First-principles data

| compound | space group | case | method | remark | result |
|---|---|---|---|---|---|
| VRe2C2 | P6_3/mmc | - | r2SCAN meta-GGA | - | D_calc 14.04 g cm⁻³; ΔE vs. competing phases 103 meV atom⁻¹; cohesive energy of the solid 7.19 eV per atom; DOS at the Fermi level 0.50 per eV per atom |
| Sc3Mn4Fe14In4Sn14 | Amm2 | - | r2SCAN meta-GGA | - | K_0 100 GPa |
| CsLi2Sb | Pmmn | - | r2SCAN+rVV10 | - | elongation ratio of the Wulff shape 1.01; flatness of the Wulff polyhedron 1.22; fraction of the Wulff shape covered by the predominant {hkl} family 42 %; weighted surface energy of the Wulff shape 0.38 J/m^2; ΔE_f (5 nm particle) -0.608 eV per atom; particle sphericity from the Wulff construction 0.93 |
| Ba2MgH6 | P63mc | - | r2SCAN+rVV10 | - | formation energy -0.59 eV per atom |
| Nd5RuGe3 | Pnma | no spin | r2SCAN meta-GGA | - | formation energy -0.77 eV per atom |
| LiHf3N4(110) | Pm-3m | - | r2SCAN meta-GGA | - | work function Φ 2.80 eV |
| LaBiAl2O6 | R3 | - | HSEsol | - | formation energy -2.87 eV per atom |
| ZrGa2 | Imma | - | r2SCAN meta-GGA | - | D_calc 7.33 g cm⁻³; ΔE vs. competing phases -19 meV atom⁻¹; DOS at the Fermi level 0.15 per eV per atom |
| K6Mo2O9 | P-3m1 | O_i center | r2SCAN meta-GGA | - | O–host binding energy for a single guest atom 0.88 eV; ΔV_rel(O_i) 11.4 Å³; change in total cell magnetisation on addition of one oxygen atom 0.00 μ_B |
| PaVO5 | Pma2 | (100) surface | r2SCAN meta-GGA | - | surface energy 0.88 J/m^2 |
| Lu2RuAl3 | P63/mmc | - | r2SCAN meta-GGA | - | D_calc 8.08 g cm⁻³; ΔE vs. competing phases -60 meV atom⁻¹; cohesive energy of the solid 4.97 eV per atom; DOS at the Fermi level 0.51 per eV per atom |
| AgVOF4 | P2_1/c | - | HSE06 hybrid DFT | - | calculated lowest direct bandgap 3.29 eV |
| Fe3CoB4 | Pmm2 | - | r2SCAN meta-GGA | - | D_calc 7.06 g cm⁻³; ΔE vs. competing phases 15 meV atom⁻¹; cohesive energy of the solid 5.69 eV per atom; DOS at the Fermi level 0.44 per eV per atom |
| Ca4GeTe2(001) | I-42d | - | r2SCAN+rVV10 | - | surface energy 0.72 J/m^2 |
| PaPt | Cmcm | - | r2SCAN meta-GGA | the magnetic order is undecided | maximum local magnetic moment 0.48 μ_B; volume magnetization μ_0M 0.18 T; absolute spin polarisation at the Fermi level 9 %; energy advantage of parallel spin alignment over the best alternative arrangement 2 meV per magnetic atom |
| Li2Ca2MgSn2Te6 | R3m | - | r2SCAN meta-GGA | - | cell volume per atom 29.4 Å3/atom |